DFT results

With MACE-MPA-0 (machine-learned potential), we obtain for tetragonal Zr2Ge (I4/mcm) (remark: without LO-TO splitting) a highest-frequency Γ mode without LO–TO splitting of 204 cm⁻¹.
With PBEsol, we obtain for orthorhombic BeZn2S3 (Imm2) a transverse sound velocity vt of the polycrystalline aggregate of 3.372 km/s and a Debye temperature derived from elastic moduli of 431.9 K.
With PBEsol, we obtain for monoclinic ordered In0.5Al0.5Se (C2/c) a formation energy from the elements of -0.64 eV per atom.
Calculations on tetragonal Zr2MoAu (P4/mmm) with r²SCAN+SOC yield a V/N of 19.1 Å³ per atom.
With GW (G₀W₀@HSE06), we obtain for rhombohedral TaSe2H (R3m) (on the lattice of TaS2H) a calculated direct band gap of 2.936 eV.
With MS2, we obtain for cubic iron monotelluride (Fm-3m) (remark: not the ground state) a DOS within ~0.2 eV of EF of 2.302 states/eV per atom, a ⟨vF⟩ of 2.077 10⁵ m/s, a spin polarization P close to the Fermi level of -80.33 % and a highest spin magnetic moment among all atomic sites of 2.698 μ_B. In the lab, FeTe (P4/nmm) shows an ordered moment of 2.3 μB (for Fe, approximate).
With r2SCAN, we obtain for rhombohedral Na2MgC2O6 (R-3m) a formation energy from the elements of -2.06 eV per atom.
With Tersoff (force field), we obtain for wurtzite gallium monoarsenide (P63mc) (-1.5% biaxial strain in the (11-20) plane) a lowest Γ-point phonon frequency excluding acoustic modes (imaginary reported as negative) of 97.22 cm⁻¹.
With PBEsol, we obtain for rhombohedral InScO3 (R3c) a V/N of 12.1 Å³ per atom.
With PBEsol, we obtain for α-TiAu a DOS within ~0.2 eV of EF of 0.517 states/eV per atom, a ⟨vF⟩ of 4.132 10⁵ m/s, a ħω_p (directional average) of 4.014 eV, a ħω_p,ab of 4.424 eV, a free-carrier plasma energy in the c direction of 3.032 eV and an orientationally averaged ρλ figure of merit of 13.86 10⁻¹⁶ Ω m².
Calculations on Rb2MgThSe4 (P2/m) with r2SCAN yield a calculated energy gap of 2.33 eV.
Calculations on monoclinic TaWMo2 (C2/m) with r²SCAN+D3(BJ)-ATM+SOC yield a V/N of 16.1 Å³ per atom.
Calculations on cubic Ag3TlTiS4 (P-43m) with PBEsol yield an average electron effective mass of 1.03 m_0.
Calculations on Ag2BC2 (I4/mmm) with HSE12 yield a lowest Γ-point phonon frequency excluding acoustic modes (imaginary reported as negative) of 49.79 cm⁻¹.
Calculations on HfVN2 (P-6) with PBEsol yield a formation energy from the elements of -1.30 eV per atom.
With rSCAN, we obtain for tetragonal WSn2 (I4/mcm) a V/N of 20.6 Å³ per atom.
With LDA+SOC, we obtain for Pb2TiNbO6 (P4/mmm) a DOS within ~0.2 eV of EF of 0.286 states/eV per atom.
With EAM (force field), we obtain for Ti4Al3Ag (I4/mmm) a compression modulus of 66 GPa.
With r²SCAN+D4, we obtain for rhombohedral BaAsO3 (R3m) an average electron effective mass of 0.48 m_0.
With MACE-MPA-0 (machine-learned potential), we obtain for Sn3GeSi (R3m) (+3.6% shear strain between [1-100] and [0001]) a lowest Γ-point phonon frequency excluding acoustic modes (imaginary reported as negative) of 21.32 cm⁻¹.
With HSE06, we obtain for ScPt2Sn (I4/mmm) (remark: doubtful: it includes the strain energy of another functional's geometry) a formation energy from the elements of -1.06 eV per atom.
Calculations on monoclinic ordered SrZr0.5Ti0.5O3 (C2/m) with PBEsol yield a V/N of 12.7 Å³ per atom.
With PBEsol, we obtain for InGaAl2P3Sb (Cm) (remark: doubtful) a static k value of 13.2.
With r2SCAN, we obtain for tetragonal InScTi2Ag2 (I4mm) a theoretical density of 6.917 g/cm^3, a mean NN distance of 2.916 Å, a unit-cell parameter a of 4.358 Å, a lattice parameter c of 23.83 Å, an average distance from Sc to its 8 nearest neighbors of 2.955 Å and an average distance from Ti to its 8 nearest neighbors of 2.946 Å.